DFT results

ScPtCu [Pmma]
functional: r2SCAN meta-GGA
enthalpy of formation: -0.83 eV/atom

Ba₂Co₂O₅ [C2/c]
functional: r²SCAN+U
average volume per atom: 14.6 Å³ per atom

Rh2MoO6 [P42/mnm]
functional: HSE06 hybrid DFT
theoretical VBM–CBM gap: 0.63 eV

Cs2ScF5 [P4/mmm]
functional: r2SCAN meta-GGA
total magnetic moment per atom: 0.00 μB per atom